Crystal, Symmetry, System, Method, Remark, Result
amorphous Nb2O5, -, "reaction Nb-O + H2S → Nb-SH + H-O of one molecule with one Nb-O bond, at one 1.94 Å bond picked as typical, with the attacked Nb bonded to 7 O, and the leaving O to 2 Nb at an angle of 166° to the bond", PBE0-D3(BJ) on r2SCAN+rVV10 geometries, a learned potential made the glass, "theoretical gap of the cell at Γ (before the molecule comes) 4.86 eV; theoretical gap of the cell at Γ (with the molecule beside it, before it reacts) 4.26 eV"
one W atom adsorbed on two Pd monolayers grown pseudomorphically on Mo(110), -, -, RPBE, "not checked against measurements; the adatom is metastable, as it's lower once it enters or rearranges the surface; it may sink or react before it hops; the adatom is partly embedded, or the surface buckles under it; probably depends on the cell's size; the added element's arrangement is assumed", barrier for exchange with a surface atom 0.251 eV
P21/c monoclinic phase of ZrO2 with La dopants on 12.5% of cation sites and Mo co-dopants on 6.25%, -, "stress-free, one quasi-random Zr26La4Mo2O64 cell", r2SCAN+rVV10, the monoclinic phase is strongly distorted, effective coordination number of O 2.9; mean bond length of O 2.110 Å
elemental ruthenium (Ru), "P6_3/mmc, #194", "ordered alloy with Pt substituting for 1 of 16 Ru atoms, neutral Ru15Pt cell of symmetry P-6m2, in tension along [0001], other stresses relaxed", r²SCAN, -, strain energy (at 1% tensile strain) 2.4 meV/atom; strain energy (at 2.5% tensile strain) 14.5 meV/atom; strain energy (at 5% tensile strain) 55.3 meV/atom; strain energy (at 7.5% tensile strain) 117.5 meV/atom; strain energy (at 8.8% tensile strain) 154.6 meV/atom; strain energy (at 10% tensile strain) 193.7 meV/atom
protolytic elimination of HF from TaClF4 + HCl to form TaCl2F3 in the gas phase, -, -, PW6B95-D3(BJ)//ωB97X-D3(BJ), the same calculation in ωB97M-V missed its lab check on transition metals' reaction enthalpies, reaction enthalpy at 298 K 28.0 kJ/mol
Ge4Se3S, P-1, "O on Se's site, an ordered alloy, on the 2i site with 3 Ge neighbours at a mean 2.56 Å", r2SCAN+rVV10, this charge state isn't settled, Bader charge of the O atom (defect charge -2) -1.29 e
amorphous SiO2 surface with 4.1 OH groups per nm², -, "band of the O-H stretch of OH bonded to Hf (one mode per cell) at the reacting site after the step (O)2HfCl2* + H2O → (O)2HfCl(OH)* + HCl (earlier: HfCl4 binds at O-H and loses Cl as HCl, then the grafted group loses Cl as HCl to another O-H), 1.5 nm² cell", PBEsol, "not checked against measurements; one small patch, and a learned potential made the glass; the product may have lower forms", "infrared intensity (per cell, field normal to the surface) 85 km/mol"
"rearranged form of bare monoclinic HfO2(001), then modified (O replaced by S: 2.8 per nm²)", -, "recoil ejection of Hf from the surface, kick along the outward normal to the Hf atom, which has 4 Hf-O and 2 Hf-S bonds to the surface and lies 1.16 Å below the highest atom, 1.06 nm² cell at 0 K, one trajectory after a recoil of 16.98 eV, the departing fragment being the kicked atoms with any ligands that hung on them, less any that have broken away", r2SCAN molecular dynamics, -, magnetic moment within the departing fragment's atomic spheres (at 13.77 fs) 0.00 μB; magnetic moment within the departing fragment's atomic spheres (at 25.47 fs) 0.00 μB; magnetic moment within the departing fragment's atomic spheres (at 40.96 fs) 0.00 μB; magnetic moment within the departing fragment's atomic spheres (at 58 fs) 0.00 μB; magnetic moment within the departing fragment's atomic spheres (at 72.98 fs) 0.00 μB; magnetic moment within the departing fragment's atomic spheres (at 93.98 fs) 0.00 μB
zinc blende aluminium arsenide, -, "V_As-C_As, charge +2, Cs symmetry, local vibrational mode: the 2nd highest of 8", r²SCAN, the structure may be metastable in r2SCAN, isotope shift of the harmonic wavenumber (¹³C in place of ¹²C at the defect's C) -20.0 cm-1
"freestanding Hf0.5Zr0.5O2 membrane with (001) faces and 6 cation layers, derived from the polar oIII polymorph (Pca2_1)", -, "polar axis c, Hf and Zr in alternate planes, with 1 × (O added as a peroxide) on each face per 26 Å² cell, faces named by its polarization as cut", PBEsol on r2SCAN+rVV10 geometries, "not checked against measurements; the film left that phase as it relaxed, and what it became depends on the search; rough, as the bare film leaves this phase", "energy change from the bare film (per O added as a peroxide, taking up O2, negative if favorable) -0.006 eV"
cleavage of AlI3* into AlI2* + I* on an Al3Ti(110) slab terminated by Al and pre-covered by 8.6 CH3 per nm², -, 1.4 nm² cell, rev-vdW-DF2, "this method missed its lab check on clean surfaces' barriers; the layer has a lower arrangement that the search missed; the layer is metastable; only an estimate, as no saddle converged; it binds differently on the clean surface", "energy of the transition state less that on the clean surface, both relative to the gas 4.47 eV"
polar orthorhombic (Pca21) HfO2 with Sc on 6.25% of the cation sites and compensating vacancies on 1.56% of the O sites, -, "(111) film at -2% biaxial strain, one quasi-random Hf30Sc2O63 cell, uniform polarization reversal with the polar and spacer layers swapping roles", r²SCAN, the same calculation in r2SCAN+rVV10 missed its lab check; real films switch at far lower fields, intrinsic coercive field from the path's steepest slope (forward) 13.1 MV/cm; intrinsic coercive field from the path's steepest slope (backward) 12.2 MV/cm
aluminium antimonide (AlSb), "F-43m, #216", "in tension along [110], other stresses relaxed", r²SCAN, -, "lowest phonon frequency (over a small supercell's wavevectors without the translations, negative if imaginary, at 20% tensile strain) 1.65 THz"
post-reaction adduct of the vapor-phase protonolysis Zr(N(CH3)2)4 + N2H4 → Zr(N(CH3)2)3(NH2NH) + HN(CH3)2, -, singlet, ωB97X-D3(BJ), -, entropy at 298 K and 1 bar relative to the separated reactants -189.1 J/(mol K); total Hirshfeld charge on the first reactant's atoms 0.00 e
Mg diffusion along the coincidence interface of Ru(0001) with Ti-terminated TiN(111), -, "matched at 16:13 surface cells, rotated by 13.9°, TiN strained by 0.3% and 0.3%", RPBE, the same calculation in r2SCAN missed its lab check; an idealized interface, "activation energy including any defect formation (along [2-1-10]) 3.66 eV; activation energy including any defect formation (along [01-10]) 3.66 eV; activation energy in the easiest direction minus the bulk's -0.88 eV; activation energy in the easiest direction minus the bulk's, plus the segregation energy -1.18 eV"
pristine Al(111), -, "ordered monolayer of the phosphonic acid C10H6F17O3P (R-PO(OH)2 → RPO3H* + ½ H2, R = 1H,1H,2H,2H-perfluorodecyl), 3.63 molecules per nm², 1 per cell", rev-vdW-DF2, this kind of calculation missed its lab check; such changes were mostly too negative; a thicker slab binds a little more weakly, change in work function on coating 0.50 eV